Compound; Symmetry; Case; Theory; Theoretical band gap Eg [eV]
GaInSSe; P3m1, trigonal; -1.5% biaxial strain in the (0001) plane; HSE06@PBE; 1.7